DFT results

compound  symmetry  system  functional  remark  result  experimental value
Bi1 Fe1 La2 O6  R$\bar{3}$  -  rSCAN  -  largest single-site spin moment (m$_{max}$) 4.085 μB  -
MnCoC2O6  R-3  -2.25% biaxial strain in the (0001) plane, other dimensions held  GGA-PBE  -  largest single-site spin moment (m$_{max}$) 4.432 μB; strain energy 10.85 meV per atom; mean in-plane stress σ$_∥$ (positive = tensile) -7.495 GPa  -
Fe1 O6 Si2 Zn1  C2/c  -  r²SCAN  -  largest single-site spin moment (m$_{max}$) 3.670 μB  -
Li3Fe3TeO8  R-3m  +1.6% uniaxial strain along [0001]  GGA-PBEsol  -  largest single-site spin moment (m$_{max}$) 3.742 μB; strain energy 0.775 meV per atom; stress along the uniaxial loading direction (positive for tension) 1.967 GPa  -
Cr1 O5 P1  P4/n  -  vdW-DF-cx  -  largest single-site spin moment (m$_{max}$) 0.950 μB  -
Al1 Bi2 O6 Ru1  C2/m  -  WC  doubtful  largest single-site spin moment (m$_{max}$) 0.431 μB  -
NaMnTaO5  C2/c  -  r²SCAN  -  largest single-site spin moment (m$_{max}$) 2.770 μB  -
Cl2 Cu1  -  freestanding sheet, -1.5% uniaxial strain in its plane, at right angles to a shortest lattice vector  WC  -  largest single-site spin moment (m$_{max}$) 0.057 μB  -
K2MnPI  Ima2  spins alternating (110) planes  GGA-PBE  -  largest single-site spin moment (m$_{max}$) 3.715 μB; energy relative to the FM-initialized state -177.7 meV per Mn atom  -
Cr4 Lu2 P2 Si3  Ibam  -  GGA-PBE  -  largest single-site spin moment (m$_{max}$) 0.750 μB  -
Al1 O2 Se2 V1  P$\bar{6}$m2  at 4 GPa  LDA  -  largest single-site spin moment (m$_{max}$) 0.332 μB  -
Gd2O2Se  P-3m1  +0.75% uniaxial strain along [0001]  HSE06  -  largest single-site spin moment (m$_{max}$) 6.872 μB  -
antifluorite K$_2$ReCl$_6$  -  -  r²SCAN  -  largest single-site spin moment (m$_{max}$) 2.469 μB  ordered moment = 2.6 μB (for Re, neutron diffraction)
rhombohedral LaFeO$_3$  -  -4.5% biaxial strain in the (0001) plane, other dimensions held  GGA-PBE  doubtful  largest single-site spin moment (m$_{max}$) 2.313 μB; strain energy 104.5 meV per atom  unstrained LaFeO3 (orthorhombic perovskite, Pnma): ordered moment = 4.4 μB (for Fe, neutron diffraction)
Mn2 O8 Se3  C2/c  -  r²SCAN  -  largest single-site spin moment (m$_{max}$) 4.550 μB  -
calcite-type CrBO$_3$  -  -  GGA-PBEsol  -  largest single-site spin moment (m$_{max}$) 2.340 μB  -
Cr4 Mg1 Ni1 O8  F$\bar{4}$3m  -  rSCAN  -  largest single-site spin moment (m$_{max}$) 2.889 μB  -
Sr2CoVO6  P4/mmm  at 4 GPa  GGA-PBE  doubtful  largest single-site spin moment (m$_{max}$) 1.481 μB  -
Ni1 O1  R$\bar{3}$m  -  WC  -  largest single-site spin moment (m$_{max}$) 1.326 μB  ordered moment = 1.8 μB (NaCl type, rhombohedrally distorted, for Ni)
F4 K1 Mn1 Rb1  P4/mmm  -  r²SCAN  -  largest single-site spin moment (m$_{max}$) 4.590 μB  -
Br6 Ce1 La1  P$\bar{6}$  +3% uniaxial strain along [0001]  PBE+D3  -  largest single-site spin moment (m$_{max}$) 0.958 μB  -
I1 Mn2 P1  R$\bar{3}$m  -  GGA-PBE  -  largest single-site spin moment (m$_{max}$) 3.733 μB  -
Al1 Au1 Gd1  Pnma  -  PBE+U  -  largest single-site spin moment (m$_{max}$) 6.950 μB  -
Mg1 Mn3 S4  P$\bar{4}$m2  -  HSE06  -  largest single-site spin moment (m$_{max}$) 4.326 μB  -